Computed values

1. SiC [F$\bar{4}$3m], B_Si at the C core of the 30° Shockley partial dislocation, Burgers vector 1/6⟨112⟩, line along ⟨110⟩, glide plane (111), core structure: glide set, with its core atoms paired along the line, one defect per 12.3 Å of line: HSE06 on r2SCAN geometries (remark: the same calculation in r2SCAN missed its lab check in Si) dislocation binding energy for a Fermi level 0.53 eV above the valence band maximum, positive if attractive 0.89 eV, dislocation binding energy for a Fermi level 2.23 eV above the valence band maximum, positive if attractive 0.34 eV
2. Si [Fd$\bar{3}$m], substitutional Ti on the Si site at the 90° Shockley partial dislocation, Burgers vector 1/6⟨112⟩, line along ⟨110⟩, glide plane (111), core structure: glide set, with the single-period reconstruction, one defect per 15.4 Å of line: HSE06 on r2SCAN geometries (remark: the same calculation in r2SCAN missed its lab check; the clean core has a lower form, which was corrected for) binding energy to the dislocation in charge state 0 (positive = attractive) 1.46 eV, binding energy to the dislocation in charge state -1 (positive = attractive) 1.48 eV
3. GaAs [F$\bar{4}$3m], Ge_As at the Ga core of the 90° Shockley partial dislocation, Burgers vector 1/6⟨112⟩, line along ⟨110⟩, glide plane (111), core structure: glide set, with the double-period reconstruction, one defect per 16.0 Å of line: r2SCAN (remark: this method missed its lab check in Si; includes the potential of a charged line, which depends on the cell) dislocation binding energy for a Fermi level 0.21 eV above the valence band maximum, positive if attractive 0.69 eV, dislocation binding energy for a Fermi level 0.82 eV above the valence band maximum, positive if attractive 0.09 eV